Relaxed structures from a DFT study of one Cl2 molecule in amorphous SiO2 of ordinary density, built by bond switching

They can include metastable forms, forms that only their symmetry keeps from distorting, and reference structures, such as a clean host or a free molecule. Many lattices were held, and may come from another functional. Learned potentials proposed many of the starting structures, and made any amorphous part.

A cell of the film with one added Cl2 (2 Cl, 72 O and 36 Si atoms), relaxed in r2SCAN+rVV10:
110
Lattice="11.4902 0.0023 0.0494 0.0017 11.7105 0.0344 0.0495 0.0341 11.5699" pbc="T T T"
O 4.858 4.17 0.217
O 2.501 5.864 0.181
Si 6.024 7.591 0.176
O 0.685 7.712 0.205
Si 1.163 2.091 0.34
Si 4.283 2.652 0.358
Cl 3.705 11.075 0.49
O 2.693 2.588 0.61
O 1.021 0.557 0.854
O 0.159 3.096 1.123
Si 8.092 4.199 1.122
O 5.036 6.679 1.068
O 7.04 8.36 1.134
Si 1.49 6.662 1.175
Si 6.784 1.508 1.424
O 7.909 2.659 1.529
Si 5.265 5.139 1.458
O 5.225 2.017 1.556
O 9.549 4.727 1.56
O 6.854 5.005 1.808
O 0.522 5.587 1.911
Cl 4.826 10.361 1.944
Si 11.029 4.304 2.07
O 9.191 9.264 2.056
O 2.336 7.536 2.27
Si 1.043 11.585 2.35
Si 7.749 8.698 2.516
O 1.946 10.246 2.559
O 7.161 0.559 2.657
O 4.29 4.723 2.652
O 11.007 11.101 2.674
O 0.073 8.475 2.793
Si 10.443 9.612 2.984
Si 1.639 8.742 3.105
O 1.573 1.048 3.283
O 7.006 9.816 3.422
O 7.813 7.405 3.48
O 10.839 3.828 3.617
Si 7.131 11.328 3.993
O 3.321 2.829 4.21
Si 4.14 4.215 4.163
O 8.314 3.746 4.539
O 10.021 9.568 4.534
Si 2.376 1.584 4.572
O 5.63 4.006 4.747
O 1.889 8.714 4.693
Si 9.889 3.603 4.919
O 3.289 5.375 4.886
O 5.806 11.589 4.868
O 8.454 11.556 4.913
O 9.776 6.838 5.042
Si 8.176 7.134 5.029
O 3.246 0.374 5.168
Si 7.062 4.298 5.425
Si 9.769 10.799 5.532
O 10.104 2.171 5.602
O 7.299 5.892 5.585
O 4.106 9.619 5.606
O 1.267 2.034 5.657
O 0.841 6.21 5.654
Si 4.485 11.202 5.697
O 11.141 11.633 5.721
O 7.804 8.378 5.995
O 10.32 4.597 6.126
Si 2.371 5.897 6.097
Si 10.773 6.143 6.111
Si 2.756 8.827 6.055
Si 11.366 1.424 6.258
O 3.015 7.312 6.591
O 7.07 3.558 6.863
O 9.517 10.149 6.982
O 2.373 4.721 7.202
O 1.986 9.639 7.242
Si 8.213 9.254 7.294
O 4.739 11.486 7.273
O 10.523 6.835 7.549
O 7.085 10.352 7.578
O 4.587 3.333 7.703
O 11.4 1.487 7.88
Si 6.14 3.348 8.165
Si 3.089 3.67 8.207
Si 5.645 10.554 8.235
O 2.361 2.243 8.291
O 5.049 9.046 8.389
O 8.522 8.303 8.55
Si 9.477 7.015 8.771
Si 1.703 9.936 8.821
Si 1.139 1.381 8.897
O 6.641 1.997 8.926
O 8.555 5.709 8.898
O 1.536 11.523 9.065
O 6.243 4.612 9.164
O 0.436 9.095 9.396
O 1.342 6.565 9.528
O 3.005 4.421 9.645
O 3.917 6.9 9.617
O 5.749 11.32 9.643
Si 4.249 8.483 9.675
O 2.915 9.384 9.749
Si 7.408 5.354 9.977
Si 6.028 1.102 10.142
Si 2.719 5.929 10.135
O 10.311 7.197 10.137
Si 0.352 7.682 10.202
O 0.801 2.04 10.34
O 4.657 1.888 10.551
O 6.876 6.703 10.684
O 5.184 8.712 10.966
O 8.024 4.363 11.087
O 6.945 0.942 11.477

A cell of the film with one added Cl2 (2 Cl, 72 O and 36 Si atoms), relaxed in r2SCAN+rVV10:
110
Lattice="11.4902 0.0023 0.0494 0.0017 11.7105 0.0344 0.0495 0.0341 11.5699" pbc="T T T"
O 2.648 5.786 0.213
O 0.859 7.653 0.224
O 4.993 4.177 0.257
Si 6.103 7.621 0.261
Si 1.263 2.062 0.352
Si 4.298 2.709 0.416
O 2.711 2.747 0.652
O 1.357 0.515 0.837
O 5.11 6.698 1.137
O 0.175 2.965 1.156
Si 8.147 4.217 1.166
Si 1.624 6.574 1.198
O 7.137 8.379 1.199
Si 6.733 1.578 1.532
Si 5.36 5.159 1.51
O 7.881 2.702 1.627
O 9.633 4.681 1.567
O 5.165 2.043 1.654
O 6.952 5.075 1.862
O 0.627 5.49 1.876
Si 11.107 4.231 2.07
O 9.346 9.21 2.079
O 2.473 7.415 2.312
Si 1.311 11.497 2.307
O 2.232 10.149 2.44
Si 7.883 8.712 2.563
O 11.261 11.033 2.603
O 7.104 0.582 2.715
O 4.387 4.697 2.688
O 0.258 8.451 2.815
Si 10.622 9.586 2.967
Si 1.837 8.692 3.083
O 1.797 0.922 3.306
O 7.143 9.847 3.427
O 7.915 7.429 3.547
O 10.928 3.807 3.63
Si 7.222 11.333 4.032
O 3.492 2.753 4.244
Si 4.248 4.174 4.197
O 10.165 9.599 4.508
Si 2.53 1.518 4.608
O 8.413 3.763 4.582
O 2.095 8.725 4.671
O 5.743 4.033 4.79
Si 9.991 3.607 4.942
O 3.343 5.296 4.908
O 8.583 11.586 4.894
O 5.942 11.568 4.974
O 9.869 6.892 5.123
Si 8.266 7.17 5.098
O 3.373 0.327 5.28
Si 7.171 4.318 5.478
Si 9.891 10.816 5.514
O 1.387 2.023 5.634
O 10.213 2.18 5.627
O 7.411 5.91 5.654
O 0.939 6.245 5.676
O 4.297 9.573 5.665
O 11.264 11.645 5.709
Si 4.626 11.162 5.792
O 10.433 4.611 6.133
Si 2.456 5.871 6.114
O 7.879 8.418 6.06
Si 2.929 8.787 6.056
Si 10.876 6.158 6.151
Si 11.486 1.429 6.257
O 3.16 7.266 6.583
O 7.177 3.564 6.913
O 9.639 10.166 6.964
O 2.419 4.714 7.239
O 2.166 9.598 7.245
Si 8.344 9.29 7.348
O 4.859 11.438 7.37
O 10.646 6.796 7.615
O 4.674 3.364 7.667
O 7.248 10.401 7.713
O 11.513 1.502 7.877
Si 6.207 3.385 8.192
Si 3.183 3.667 8.21
O 2.467 2.238 8.315
Si 5.789 10.548 8.346
O 5.255 9.018 8.509
O 8.687 8.331 8.589
Si 9.599 7.019 8.827
Si 1.887 9.927 8.813
Si 1.242 1.362 8.9
O 6.62 2.036 9.006
O 8.634 5.747 8.973
O 1.636 11.503 9.003
O 6.31 4.661 9.176
O 0.68 8.984 9.369
O 1.464 6.457 9.562
O 3.196 4.411 9.652
O 4.014 6.948 9.702
Si 4.381 8.524 9.777
O 3.101 9.497 9.794
O 5.803 11.333 9.751
Si 7.462 5.391 10.024
Si 5.993 1.139 10.207
Si 2.868 5.897 10.172
O 10.454 7.185 10.182
Si 0.513 7.606 10.223
O 0.898 1.995 10.354
O 4.597 1.852 10.646
Cl 10.559 10.53 10.649
O 6.92 6.74 10.732
O 8.052 4.379 11.132
O 5.242 8.77 11.114
Cl 9.008 11.621 11.23
O 6.874 1.056 11.571

A cell of the film with one added Cl2 (2 Cl, 72 O and 36 Si atoms), relaxed in r2SCAN+rVV10:
110
Lattice="11.6134 0.1651 0.2211 0.1657 11.8812 -0.0289 0.2211 -0.0281 11.6669" pbc="T T T"
Si 5.806 10.825 0.385
O 10.373 6.31 0.675
Si 1.103 9.696 0.949
Si 11.571 2.913 1.006
Si 9.445 5.085 1.122
O 11.612 8.678 1.069
O 7.241 11.15 1.051
O 11.199 1.365 1.249
O 4.449 2.331 1.189
O 2.481 9.073 1.471
O 4.843 10.21 1.513
O 1.335 3.1 1.56
O 10.392 3.861 1.589
O 6.463 4.185 1.683
O 9.707 11.358 1.928
O 0.638 10.808 2.018
Si 10.926 0.207 2.335
Si 8.162 11.646 2.266
O 8.528 5.622 2.355
Si 3.787 9.333 2.365
O 7.829 1.368 2.526
O 4.345 7.842 2.693
Si 4.268 2.115 2.769
Si 7.183 4.918 2.931
O 3.456 0.728 2.98
Si 1.774 3.563 3.052
O 1.561 5.152 3.167
O 3.351 3.327 3.306
O 6.629 8.517 3.483
O 6.142 5.954 3.587
O 7.767 10.848 3.628
O 5.61 2.046 3.664
O 11.59 7.367 3.723
O 3.446 10.154 3.747
O 10.911 0.838 3.822
Si 7.217 2.141 3.818
Si 5.49 7.425 3.759
O 9.176 8.613 3.789
O 7.605 3.714 3.932
O 0.931 2.69 4.137
Si 1.111 6.272 4.224
Si 7.788 9.343 4.209
Si 3.274 11.697 4.245
Si 10.226 7.678 4.549
Si 0.394 1.242 4.654
O 1.605 0.168 4.776
O 2.311 7.202 4.763
O 9.621 6.224 5.035
O 7.857 1.388 5.086
O 4.876 7.548 5.248
O 4.122 0.228 5.465
O 0.453 5.481 5.485
O 7.487 9.286 5.797
Si 3.429 7.331 5.931
O 10.668 8.478 5.892
Si 10.522 5.483 6.197
O 11.269 1.578 6.301
O 10.179 3.953 6.458
Si 7.719 1.07 6.662
Cl 7.176 4.719 6.747
O 3.441 5.916 6.723
Si 4.867 0.358 6.891
O 3.134 8.586 6.935
O 6.146 1.377 6.964
Si 7.113 10.138 7.123
O 8.134 11.408 7.079
Si 10.332 2.535 7.217
O 5.604 10.748 7.152
O 8.851 1.918 7.43
Si 10.844 7.961 7.41
O 10.365 6.409 7.527
O 0.778 7.868 7.601
O 4.115 3.627 7.91
O 3.851 0.946 8.001
Si 3.847 5.207 8.108
Si 2.034 8.72 8.128
O 9.951 8.937 8.318
O 7.199 9.198 8.421
O 1.572 10.226 8.523
Cl 7.95 4.69 8.569
O 11.017 2.713 8.664
O 5.155 5.965 8.704
Si 3.583 2.351 8.767
O 1.998 2.569 8.877
O 2.68 5.435 9.231
Si 0.575 2.15 9.477
O 2.593 8.065 9.489
O 0.623 0.566 9.738
Si 0.819 10.861 9.829
Si 10.129 9.14 9.909
Si 7.191 8.868 9.997
O 4.28 2.347 10.227
Si 5.546 6.275 10.248
O 10.887 10.536 10.169
Si 2.713 6.668 10.297
O 6.73 7.354 10.264
O 11.052 7.901 10.391
O 8.678 9.104 10.597
O 6.172 9.789 10.815
O 0.324 2.943 10.864
O 6.082 4.963 10.977
O 4.172 6.712 11.015
O 1.571 10.378 11.178
O 6.739 2.505 11.288
O 1.484 6.498 11.326
O 5.279 0.251 11.402
Si 5.242 1.851 11.421
O 8.637 4.487 11.635
Si 7.077 4.014 11.784
Si 11.65 7.351 11.789

A cell of the film with one added Cl2 (2 Cl, 72 O and 36 Si atoms), relaxed in r2SCAN+rVV10:
110
Lattice="11.6134 0.1651 0.2211 0.1657 11.8812 -0.0289 0.2211 -0.0281 11.6669" pbc="T T T"
Si 5.82 10.822 0.425
O 10.474 6.237 0.729
Si 11.535 2.872 1.043
Si 1.1 9.688 0.962
O 11.634 8.65 1.084
O 7.248 11.111 1.115
O 4.448 2.271 1.155
Si 9.48 5.057 1.153
O 11.181 1.316 1.253
O 6.393 4.364 1.533
O 2.495 9.09 1.459
O 1.309 3.047 1.584
O 4.799 10.334 1.561
O 10.374 3.812 1.675
O 9.708 11.317 1.967
O 0.636 10.78 2.054
O 8.52 5.658 2.321
Si 8.173 11.636 2.313
Si 10.924 0.178 2.359
Si 3.777 9.385 2.374
O 7.845 1.362 2.523
Si 4.237 2.096 2.737
O 4.376 7.905 2.655
Si 7.133 4.985 2.837
O 3.381 0.743 2.982
Si 1.757 3.544 3.062
O 1.532 5.136 3.147
O 3.346 3.332 3.267
O 6.127 6.018 3.538
O 5.59 2.013 3.612
O 6.617 8.589 3.557
O 11.58 7.378 3.711
O 7.802 10.884 3.71
O 10.905 0.841 3.83
Si 7.191 2.174 3.77
O 7.533 3.749 3.8
Si 5.481 7.478 3.753
O 3.414 10.167 3.771
O 9.164 8.605 3.861
O 0.939 2.678 4.181
Si 1.11 6.279 4.191
Si 7.8 9.374 4.282
Si 3.238 11.711 4.256
Si 10.232 7.654 4.575
Si 0.372 1.232 4.684
O 2.298 7.242 4.695
O 1.577 0.154 4.818
O 9.681 6.167 5.012
O 7.839 1.506 5.082
O 4.824 7.586 5.221
O 4.106 0.272 5.449
O 0.506 5.499 5.486
Si 3.383 7.342 5.894
O 10.683 8.416 5.939
O 7.515 9.333 5.881
Si 10.578 5.451 6.185
O 11.216 1.521 6.323
O 10.263 3.916 6.409
Si 7.687 1.178 6.65
O 3.363 5.901 6.643
Cl 7.296 6.734 6.768
Si 4.844 0.409 6.874
O 3.093 8.573 6.929
O 6.108 1.454 6.95
Cl 7.387 4.781 7.098
O 5.61 10.813 7.131
O 8.142 11.522 7.054
Si 10.326 2.534 7.227
Si 7.132 10.253 7.163
O 8.788 2.05 7.447
O 10.402 6.323 7.546
Si 10.847 7.886 7.456
O 0.772 7.825 7.676
O 4.017 3.609 7.859
O 3.816 0.948 7.994
Si 3.761 5.193 8.03
Si 2.034 8.696 8.158
O 9.917 8.827 8.365
O 7.233 9.419 8.52
O 5.083 5.945 8.583
O 1.558 10.199 8.55
O 11.017 2.713 8.669
Si 3.567 2.345 8.779
O 1.993 2.531 8.995
O 2.621 5.443 9.176
Si 0.536 2.127 9.517
O 2.657 8.06 9.507
O 0.537 0.536 9.736
Si 0.78 10.833 9.841
Si 7.194 8.873 10.03
Si 10.121 9.054 9.951
Si 5.584 6.217 10.095
O 6.716 7.346 10.069
O 4.366 2.35 10.187
O 10.863 10.464 10.18
Si 2.755 6.637 10.281
O 11.066 7.832 10.431
O 6.277 4.898 10.662
O 8.68 9.018 10.663
O 0.254 2.918 10.899
O 4.239 6.573 10.957
O 6.166 9.674 10.955
O 1.54 10.388 11.197
O 5.381 0.231 11.337
O 6.794 2.492 11.317
O 1.556 6.494 11.348
Si 5.301 1.833 11.398
O 8.717 4.447 11.642
Si 7.141 4.036 11.691
Si 11.704 7.307 11.82

A cell of the film with one added Cl2 (2 Cl, 72 O and 36 Si atoms), relaxed in r2SCAN+rVV10:
110
Lattice="11.6134 0.1651 0.2211 0.1657 11.8812 -0.0289 0.2211 -0.0281 11.6669" pbc="T T T"
Si 5.805 10.812 0.45
O 10.491 6.212 0.655
Si 11.601 2.873 1.044
O 11.647 8.63 1.021
Si 1.113 9.664 0.953
Si 9.502 5.04 1.115
O 4.368 2.354 1.2
O 7.228 11.089 1.157
O 11.238 1.322 1.303
O 6.378 4.461 1.513
O 2.472 9.03 1.496
O 1.357 3.085 1.59
O 10.409 3.802 1.631
O 4.793 10.237 1.553
O 0.623 10.744 2.047
O 9.703 11.325 1.997
O 8.572 5.656 2.299
Si 8.164 11.643 2.331
Si 10.932 0.16 2.383
Si 3.757 9.34 2.398
O 7.824 1.37 2.515
O 4.329 7.853 2.709
Si 4.213 2.12 2.78
Si 7.169 5.018 2.816
O 3.391 0.74 2.999
Si 1.749 3.565 3.09
O 1.509 5.15 3.194
O 3.323 3.334 3.363
O 6.554 8.646 3.531
O 5.584 2.042 3.623
O 6.206 6.056 3.562
O 11.521 7.355 3.733
O 7.794 10.907 3.739
Si 7.187 2.196 3.757
O 7.546 3.766 3.762
Si 5.483 7.477 3.771
O 9.121 8.611 3.808
O 3.39 10.161 3.773
O 10.904 0.802 3.861
O 0.886 2.694 4.159
Si 1.051 6.277 4.239
Si 7.768 9.381 4.264
Si 3.23 11.705 4.268
Si 10.171 7.684 4.576
Si 0.358 1.25 4.694
O 1.577 0.188 4.84
O 2.254 7.221 4.751
O 7.848 1.55 5.068
O 9.548 6.245 5.086
O 4.847 7.521 5.252
O 4.104 0.237 5.463
O 0.388 5.5 5.509
Si 3.391 7.297 5.906
O 10.643 8.487 5.91
O 7.499 9.257 5.856
Si 10.461 5.519 6.245
O 11.202 1.619 6.317
O 10.092 4.006 6.542
Si 7.685 1.16 6.619
O 3.37 5.844 6.634
Si 4.851 0.369 6.884
O 6.109 1.415 6.936
O 3.14 8.534 6.94
O 8.133 11.48 6.931
Si 7.138 10.206 7.116
O 5.615 10.771 7.137
Si 10.282 2.571 7.256
O 8.779 2.005 7.446
Si 10.84 7.982 7.432
O 10.315 6.446 7.573
O 0.784 7.849 7.598
O 4.113 3.575 7.874
O 3.836 0.916 8.014
Si 3.845 5.161 8.011
Si 2.051 8.678 8.138
O 9.989 8.976 8.358
O 5.185 5.944 8.499
O 7.294 9.42 8.498
O 1.605 10.183 8.549
O 11.001 2.698 8.693
Si 3.572 2.328 8.77
O 1.988 2.56 8.882
O 2.716 5.402 9.169
Si 0.572 2.116 9.488
O 2.638 8.024 9.489
O 0.65 0.526 9.713
Cl 8.12 0.244 9.829
Si 0.869 10.825 9.859
Si 5.641 6.239 10.029
O 6.753 7.384 10.048
Si 7.242 8.907 10.02
Si 10.177 9.081 9.959
O 4.273 2.319 10.229
Si 2.794 6.609 10.259
O 10.962 10.451 10.265
O 11.101 7.812 10.367
O 6.326 4.918 10.599
O 8.73 9.009 10.661
O 0.344 2.881 10.897
O 4.295 6.589 10.896
O 6.206 9.736 10.916
Cl 9.302 1.15 11.115
O 1.641 10.391 11.214
O 1.586 6.453 11.317
O 6.689 2.531 11.362
O 5.294 0.25 11.473
Si 5.212 1.852 11.459
O 8.71 4.414 11.64
Si 7.118 4.06 11.685
Si 11.732 7.281 11.761

A cell of the film with one added Cl2 (2 Cl, 72 O and 36 Si atoms), relaxed in r2SCAN+rVV10:
110
Lattice="11.6134 0.1651 0.2211 0.1657 11.8812 -0.0289 0.2211 -0.0281 11.6669" pbc="T T T"
Si 5.731 10.803 0.464
O 10.573 6.161 0.625
Si 11.543 2.862 0.946
O 11.552 8.638 1.015
Si 1.043 9.644 0.952
Si 9.545 5.038 1.121
O 11.228 1.314 1.236
O 4.594 2.211 1.31
O 1.377 3.111 1.335
O 7.075 11.131 1.279
O 4.606 10.321 1.499
O 6.513 4.292 1.645
O 2.354 8.999 1.592
O 10.411 3.782 1.658
O 9.558 11.422 1.862
O 0.496 10.741 1.986
Si 10.818 0.167 2.283
O 8.635 5.661 2.319
Si 3.675 9.378 2.416
Si 8.066 11.719 2.384
O 7.71 1.44 2.61
O 4.33 7.917 2.676
Si 4.255 2.138 2.871
Si 1.692 3.555 2.865
Si 7.249 5.023 2.89
O 1.415 5.138 3.006
O 3.45 0.761 3.124
O 3.254 3.355 3.235
O 6.246 6.123 3.482
O 6.524 8.726 3.577
O 11.467 7.397 3.685
Si 5.481 7.517 3.735
O 10.75 0.74 3.784
O 5.545 2.199 3.844
O 0.761 2.616 3.814
O 9.105 8.724 3.824
O 3.323 10.184 3.807
O 7.784 10.984 3.812
Si 7.167 2.271 3.902
O 7.6 3.834 3.935
Si 0.943 6.198 4.117
Si 7.742 9.451 4.317
Si 3.154 11.721 4.34
Si 0.223 1.263 4.541
Si 10.132 7.745 4.559
O 1.464 0.234 4.782
O 2.192 6.946 4.827
O 9.364 6.37 5.073
O 7.845 1.563 5.175
O 4.793 7.482 5.187
O 11.707 5.522 5.421
O 3.934 0.215 5.626
Si 3.38 7.219 5.909
O 10.682 8.512 5.888
O 7.476 9.299 5.909
O 11.025 1.722 6.12
Si 10.266 5.523 6.162
Cl 1.92 3.43 6.295
O 9.863 4.04 6.588
Si 7.641 1.138 6.718
O 3.579 5.899 6.825
O 3.058 8.535 6.823
Si 4.789 0.355 6.988
O 6.054 1.392 6.966
O 8.086 11.472 7.091
Si 10.193 2.575 7.216
Si 7.092 10.191 7.209
O 5.565 10.754 7.21
Si 10.823 7.993 7.409
O 10.287 6.462 7.496
O 8.731 1.969 7.568
Cl 1.073 4.65 7.591
O 0.752 7.839 7.645
O 4.255 3.603 8.072
Si 2.056 8.68 8.089
O 3.863 0.94 8.173
Si 4.064 5.202 8.193
O 9.955 8.965 8.347
O 1.631 10.187 8.518
O 11.069 2.544 8.57
O 7.214 9.335 8.557
O 5.408 5.985 8.659
Si 3.648 2.358 8.938
O 2.069 2.539 9.136
O 3.004 5.424 9.416
O 2.733 8.042 9.403
Si 0.571 2.081 9.476
O 0.686 0.507 9.765
Si 0.909 10.807 9.847
Si 10.189 9.113 9.94
Si 7.281 8.898 10.104
Si 5.76 6.296 10.216
O 10.988 10.476 10.214
Si 2.934 6.745 10.345
O 6.983 7.327 10.255
O 4.364 2.382 10.379
O 11.074 7.814 10.356
O 8.767 9.176 10.681
O 6.241 4.918 10.857
O 11.726 3.055 11.021
O 4.426 6.856 11
O 6.205 9.655 11.014
O 1.656 10.302 11.195
O 5.367 0.216 11.342
O 1.656 6.609 11.323
O 6.839 2.474 11.368
Si 5.35 1.812 11.508
O 8.745 4.442 11.64
Si 11.741 7.297 11.741
Si 7.181 4.008 11.773

A cell of the film with one added Cl2 (2 Cl, 72 O and 36 Si atoms), relaxed in r2SCAN+rVV10:
110
Lattice="11.6134 0.1651 0.2211 0.1657 11.8812 -0.0289 0.2211 -0.0281 11.6669" pbc="T T T"
Si 6.851 4.027 0.131
Si 5.796 10.787 0.391
O 10.441 6.267 0.65
Si 11.646 2.868 0.968
Si 1.128 9.621 0.955
Si 9.514 5.042 1.132
O 11.622 8.624 1.07
O 7.208 11.128 1.092
O 11.262 1.327 1.211
O 4.423 2.273 1.196
O 1.408 3.068 1.522
O 2.468 8.981 1.536
O 4.788 10.206 1.497
O 10.489 3.833 1.569
O 6.379 4.318 1.656
O 9.704 11.36 1.838
O 0.637 10.762 1.978
Si 8.18 11.661 2.248
Si 10.935 0.169 2.274
O 8.594 5.595 2.353
Si 3.781 9.312 2.39
O 7.844 1.384 2.494
O 4.376 7.835 2.711
Si 4.252 2.086 2.78
Si 7.205 4.956 2.904
O 3.411 0.719 3.003
Si 1.781 3.538 3.03
O 1.52 5.118 3.166
O 3.358 3.32 3.316
O 6.581 8.652 3.53
O 5.612 2.002 3.646
O 6.256 6.044 3.594
O 7.853 10.899 3.649
O 11.615 7.381 3.701
O 9.149 8.587 3.674
O 10.887 0.792 3.76
Si 7.218 2.148 3.786
Si 5.531 7.468 3.779
O 3.422 10.141 3.762
O 7.579 3.722 3.882
O 0.91 2.657 4.082
Si 1.103 6.257 4.215
Si 7.832 9.385 4.199
Si 3.221 11.68 4.259
Si 10.22 7.701 4.469
Si 0.339 1.226 4.601
O 2.345 7.141 4.735
O 1.547 0.149 4.783
O 9.62 6.235 4.943
O 7.887 1.434 5.062
O 4.908 7.514 5.266
O 4.061 0.219 5.48
O 0.415 5.519 5.495
O 10.617 8.606 5.771
O 7.62 9.308 5.804
Si 3.451 7.284 5.91
O 11.136 1.623 6.188
Si 10.469 5.554 6.178
Si 7.712 1.128 6.635
O 10.158 4.047 6.603
O 3.451 5.873 6.721
Si 4.878 0.335 6.863
O 6.127 1.391 6.893
O 3.149 8.556 6.884
Si 7.191 10.179 7.102
O 5.663 10.737 7.069
O 8.174 11.478 7.063
Si 10.297 2.547 7.219
Si 10.803 8.112 7.295
O 8.771 2.04 7.435
O 10.185 6.619 7.373
O 0.753 7.906 7.452
O 4.207 3.567 7.876
O 3.909 0.885 8.032
Si 3.964 5.152 8.064
Si 2.031 8.676 8.054
O 10.034 9.094 8.301
O 7.27 9.285 8.43
O 1.613 10.173 8.51
O 11.06 2.418 8.631
O 5.302 5.917 8.58
Si 3.636 2.313 8.751
O 2.049 2.545 8.798
Cl 0.301 5.066 8.875
O 2.859 5.356 9.26
Si 0.664 2.055 9.447
O 2.593 7.965 9.382
Cl 10.018 4.997 9.611
O 0.866 0.503 9.806
Si 10.213 9.185 9.907
Si 0.937 10.804 9.855
Si 7.273 8.881 9.986
Si 5.68 6.258 10.126
O 6.867 7.333 10.147
O 4.297 2.33 10.229
O 10.981 10.565 10.229
Si 2.816 6.643 10.272
O 11.127 7.925 10.367
O 8.757 9.129 10.589
O 0.403 2.857 10.826
O 6.228 4.921 10.803
O 4.317 6.733 10.905
O 6.22 9.712 10.86
O 1.687 10.243 11.174
O 1.592 6.516 11.321
O 5.291 0.207 11.37
Si 5.236 1.808 11.433
O 6.727 2.476 11.355
O 8.648 4.375 11.747
Si 11.713 7.317 11.755

A cell of the film with one added Cl2 (2 Cl, 72 O and 36 Si atoms), relaxed in r2SCAN+rVV10:
110
Lattice="12.2998 -0.1893 0.2126 -0.1886 11.4573 0.0332 0.2144 0.0324 11.7593" pbc="T T T"
Si 1.785 5.15 0.374
O 5.404 11.358 0.372
O 2.468 6.603 0.567
O 6.713 9.045 0.642
O 8.161 -0.051 0.696
Si 9.774 -0.105 0.717
O 9.982 9.811 0.942
O 0.329 5.053 1.119
Si 6.11 7.594 1.08
Si 10.536 8.322 1.147
Si 6.615 10.607 1.106
O 2.791 4.099 1.152
O 4.61 7.795 1.639
Si 1.146 9.287 1.575
O 10.382 0.731 1.924
Si 3.157 7.173 1.927
O 11.982 8.412 1.865
O 9.566 7.516 2.141
O 1.209 10.808 2.149
O 7.014 6.991 2.277
O 2.199 8.382 2.416
O 6.274 10.668 2.681
O 11.3 3.006 2.755
Si 2.872 4.338 2.776
Si 12.253 4.294 2.814
O 3.265 5.917 2.975
Si 8.29 7.513 3.129
Si 10.941 1.497 3.205
O 1.358 4.063 3.302
Si 1.266 0.038 3.589
O 3.787 3.315 3.622
O 11.592 5.438 3.744
O 8.009 9.006 3.717
O 12.222 0.74 3.83
O 2.501 1.015 3.973
Si 6.86 10.094 4.072
O 9.766 1.507 4.286
O 8.551 6.536 4.373
O 0.999 10.245 4.638
Si 3.233 2.25 4.737
O 0.62 7.594 4.666
O 5.65 9.37 4.885
O 7.527 11.338 4.852
O 3.021 8.517 5.134
Si 8.53 1.207 5.247
Si 12.038 6.09 5.165
O 7.596 2.548 5.27
Si 1.421 8.84 5.303
O 4.503 1.692 5.594
O 2.215 3.019 5.74
O 0.608 5.21 5.804
Si 4.322 9.219 5.801
Si 9.098 6.295 5.872
O 10.696 6.529 5.959
O 8.832 4.736 6.22
O 3.777 10.683 6.188
Si 7.61 3.698 6.416
O 6.255 4.552 6.538
Si 1.14 3.894 6.565
Si 4.632 0.556 6.749
O 9.134 1.011 6.742
O 0.966 8.978 6.849
O 8.334 7.307 6.889
O 6.166 0.213 7.211
O 12.166 2.752 7.165
O 4.697 8.426 7.164
O 4.307 5.855 7.479
O 7.735 2.943 7.85
Si 5.384 4.738 7.888
O 7.678 9.665 7.936
O 3.75 0.974 8.038
O 1.821 4.352 7.97
Si 4.028 7.3 8.126
Si 8.756 1.731 8.155
O 4.685 3.355 8.248
O 2.445 7.392 8.272
Si 8.277 8.179 8.253
Si 1.276 8.482 8.344
Si 6.824 10.944 8.454
Si 11.636 2.23 8.605
O 11.957 0.655 8.798
O 10.054 2.414 8.802
O 9.742 8.121 8.915
O 8.049 0.583 9.047
Si 4.057 2.163 9.098
O 6.179 5.239 9.225
O 12.295 7.572 9.236
O 1.808 9.752 9.183
O 7.332 7.556 9.379
Si 1.613 3.798 9.475
O 4.724 7.389 9.59
O 5.773 10.568 9.631
O 2.679 2.619 9.791
O 12.399 3.043 9.789
Si 10.992 8.258 9.907
Si 6.139 6.681 9.974
O 11.294 9.823 9.984
Si 11.855 -0.109 10.218
O 5.133 1.603 10.172
Si 5.141 0.05 10.65
O 1.847 4.951 10.562
Si 1.962 10.451 10.623
O 0.998 0.131 10.75
O 3.421 11.064 10.774
O 10.663 0.511 11.123
O 10.777 7.669 11.416
Cl 9.416 4.953 11.45
Cl 8.316 3.304 11.592
O 6.296 6.612 11.577
O 1.764 9.344 11.775
